DFT results

rhombohedral Sb2Se3 in R-3m, neutral Se vacancy (6-fold site), 35-atom cell | HSE06 hybrid DFT (remark: doubtful) | total spin moment per cell: 0.000 μB
cadmium chloride, free-standing 2D crystal | HSEsol | CBM depth below vacuum: 3.54 eV
(100) CGeSi2 surface in Pmn21, No. 31, thickness t = 8.5 Å | PET-MAD-S 1.6 (machine-learned potential) | surface formation energy: 1.20 J/m²
Al5As4Sb in R3m, (11-20) surface, 6.1 Å film | revPBE+D3(BJ) | valence band maximum below the vacuum level: 5.12 eV
GaN2Sc in R-3m, No. 166, neutral vacancy on the Sc sublattice, relative to the pure elements, supercell of 28 atoms | MACE-MPA-0 (machine-learned potential) | formation energy: 5.02 eV
Ba2CoO4 in Pnma, neutral O vacancy (3-fold site), 28-atom cell | HSE06 hybrid DFT (remark: not the ground state; doubtful) | calculated maximum gap around the Fermi energy: 1.191 eV
BrCdI, S-for-Br substitution in a sheet, in-plane biaxial strain ε = -0.8%, substitution fraction 1/12 | GGA-PBEsol | calculated maximum gap around the Fermi energy: 2.606 eV | calculated occupied-unoccupied gap: 0.000 eV
C11b niobium disilicide | GGA-PBEsol (remark: doubtful: it includes the strain energy of another functional's geometry) | ΔEf: -0.56 eV/atom; vs observed: NbSi2 (P6222): formation enthalpy = -138 kJ/mol (298 K)
Ge3N8Si3 in P-6, No. 174, neutral vacancy on the Si sublattice, 28-site supercell | GGA-PBEsol (remark: doubtful: the moment doesn't fit the electron count, so bands are partly filled on this k-mesh) | total spin moment per cell: 3.404 μB | largest on-site spin moment: 0.657 μB
MgZnO2 in P3m1, N substituting for O (site 1 of 8), 4.17% N | GGA-PBE | lattice constant a: 3.304 Å | unit-cell parameter c: 20.77 Å | mean dopant-site bond length (CN = 4): 1.993 Å | volumetric strain based on volume per atom: 0.102 %
FeMoSi2, (001) thin film, roughly 9 angstroms thick, using the ordered phase's crystallographic axes | r2SCAN meta-GGA (remark: doubtful) | WF: 3.92 eV
(100) Al2As2GaP surface in Imm2, No. 44, thickness t = 5.9 Å | GLLB-SC | calculated band gap Eg: 0.94 eV